First-principles data

TiNbSi2 (Cmmm) (+2.4% biaxial strain in the (001) plane) was studied in PBE+SOC, where its density of states within about 0.2 eV of the Fermi level equals 0.513 states/eV per atom.
TaVSe5 (Pm) (at 4 GPa) was studied in PBEsol, where its density of states within about 0.2 eV of the Fermi level equals 0.609 states/eV per atom, its spin polarisation near the Fermi level equals 20.20 % and its largest spin moment on one atom equals 0.489 μB.
Within AM05, RuPdGe (P4/nmm) is found to have a density of states within about 0.2 eV of the Fermi level of 1.280 states/eV per atom, a spin polarisation near the Fermi level of -1.26 % and a largest spin moment on one atom of 0.286 μB.
Within r²SCAN, Ti2V (P-6m2) is found to have a density of states within about 0.2 eV of the Fermi level of 1.293 states/eV per atom and a mean Fermi velocity of 2.252 10⁵ m/s.